## La₂N₃Zr₂ (C2/m)
r²SCAN results
density: 6.73 g/cm³
energy above competing phases: 67 meV/atom
cohesive energy: 6.30 eV/atom
states at Fermi level: 0.36 per eV per atom

## cubic AlN (F4̄3m)
r²SCAN results
bulk modulus: 210 GPa
measured: AlN (wurtzite, P63mc): bulk modulus 210 GPa (300 K, adiabatic, derived from single-crystal stiffnesses)

## TlCdCl3 (Pnma)
HSE06+D3 results
calculated band gap: 4.1 eV

## F₈Nb₂O (P2/c)
r²SCAN results
shear modulus: 5 GPa
Young's modulus: 14 GPa

## Co₄GaMn₃ (I4/mmm)
r²SCAN results
density: 8.54 g/cm³
energy above competing phases: 44 meV/atom
cohesive energy: 4.08 eV/atom
states at Fermi level: 0.62 per eV per atom

## Ag2CuAsO4 (P1)
the study of doping limits (r²SCAN, against HSE06's band edges) results
n-type doping limit below the conduction-band bottom: 0.07 eV

## Mn2Co3Si (Cmmm), (010) surface
r²SCAN results
work function: 4.7 eV

## Sc2ZrCo (Cmcm), (011) surface, no spin
r²SCAN results
surface energy: 1.5 J/m²

## Al₂Mg₂Se₃Te₂ (P3̄m1)
r²SCAN+rVV10 results
shear modulus: 20 GPa
Young's modulus: 50 GPa

## CuRhZr₂ (P2₁/m)
r²SCAN+rVV10 results
spin polarisation of the current, negative for the minority spin: 0.00 %
root-mean-square Fermi velocity: 3.32 10⁵ m/s
lowest plasma frequency of any direction: 2.83 eV
resistivity times mean free path: 20.0 10⁻¹⁶ Ω m²
resistivity times mean free path, along the best axis: 17.9 10⁻¹⁶ Ω m²
resistivity times mean free path, along the worst axis: 21.9 10⁻¹⁶ Ω m²

## Al₂GaP₃ (P3m1)
r²SCAN results
formation energy: -0.7 eV per atom

## ScNiRu (Imma), (110) surface, no spin
r²SCAN results
work function: 3.8 eV

## Co₂Fe (I4/mmm)
r²SCAN results
root-mean-square Fermi velocity: 5.98 10⁵ m/s
plasma frequency along a: 7.25 eV
plasma frequency along b: 7.25 eV
plasma frequency along c: 6.97 eV

## Ag₄Si₄Sr₃ (Immm)
r²SCAN results
density: 5.34 g/cm³
energy above competing phases: 82 meV/atom
cohesive energy: 3.57 eV/atom
states at Fermi level: 0.41 per eV per atom

## Al2SnTe (P-4m2)
r²SCAN+rVV10 results
magnetic moment: 0.0 μB per atom

## S₃Sc₄ (Cmmm)
r²SCAN+rVV10 results
volume: 19 Å³ per atom